Calculated properties

compound & case & method & remark & harmonic vibrational frequency [1/cm] \\
\hline
fully passivated Si(100)-2×1 with one NH₂ on each dimer atom along one side of the row and one H on each along the other & band of the rock of NH2 bonded to Hf and Si (mixed with the twist of NH2 bonded to Hf and Si; one mode per cell) at the reacting site after the step N-H* + Hf(NEtMe)4 → N-Hf(NEtMe)3* + HNEtMe, slab model with a cell area of 1.2 nm² & DFT (PBEsol) & the product may have lower forms & 469 \\
(101)-oriented alpha-cristobalite SiO₂ with 4.9 Q3 Si-OH surface sites per nm² & band of the O-H stretch of hydrogen-bonded OH bonded to Si (mixed with the O-H stretch of hydrogen-bonded OH bonded to Ge; the lower in wavenumber of 2 such; one mode per cell) at the reacting site before the step Ge-O-H* + Hf(NMe2)4 → Ge-O-Hf(NMe2)3* + HNMe2 (earlier: GeCl4 binds at O-H and loses Cl as HCl, then H2O replaces the grafted group's Cl with OH, releasing HCl (three times)), slab model with a cell area of 1.6 nm² & DFT (PBEsol) & such values missed their lab check in r2SCAN+rVV10 & 3119 \\